1. Co₃Ti₂V in P4/mmm, no. 123: DFT (r2SCAN) average imaginary part of the interband relative permittivity (800–2500 nm) 22
2. GaPt₄Sn in P4/mmm, no. 123: DFT (r2SCAN) average imaginary part of the interband relative permittivity (800–2500 nm) 14
3. NbRhTa₆ in Amm2, no. 38: DFT (r2SCAN) average imaginary part of the interband relative permittivity (800–2500 nm) 41
4. BaIr₂ in P6/mmm, no. 191: DFT (r2SCAN) average imaginary part of the interband relative permittivity (800–2500 nm) 12
5. S₃Te₄Y₈Zn in R3̄m, no. 166: r2SCAN+rVV10 average imaginary part of the interband relative permittivity (800–2500 nm) 20
6. Ge₆Nb₅Ti₅ in Amm2, no. 38: DFT (r2SCAN) average imaginary part of the interband relative permittivity (800–2500 nm) 36
7. AlAu₄ in Cmmm, no. 65: DFT (r2SCAN) average imaginary part of the interband relative permittivity (800–2500 nm) 43
8. AlGaTi in I4₁/amd, no. 141: DFT (r2SCAN) average imaginary part of the interband relative permittivity (800–2500 nm) 39
9. ScSn₂Zr₂ in P4/mbm, no. 127: DFT (r2SCAN) average imaginary part of the interband relative permittivity (800–2500 nm) 32
10. AuRh₃Y₄ in P4/mmm, no. 123: DFT (r2SCAN) average imaginary part of the interband relative permittivity (800–2500 nm) 31
11. Cu₅Pd₂Pt₂ in P1̄, no. 2: DFT (r2SCAN) average imaginary part of the interband relative permittivity (800–2500 nm) 44
12. VFe2Co in P4/mmm: DFT (r2SCAN) average imaginary part of the interband relative permittivity (800–2500 nm) 29
13. La₂Pt₃Si₅ in Ibam, no. 72: DFT (r2SCAN) average imaginary part of the interband relative permittivity (800–2500 nm) 33
14. B₆Ca₃Co₈ in Fmmm, no. 69: DFT (r2SCAN) average imaginary part of the interband relative permittivity (800–2500 nm) 29
15. Pd₂Sb₃Sr₃ in Cmcm, no. 63: r2SCAN+rVV10 average imaginary part of the interband relative permittivity (800–2500 nm) 11
16. Ge₅Nb₄Ti₂ in Ibam, no. 72: DFT (r2SCAN) average imaginary part of the interband relative permittivity (800–2500 nm) 38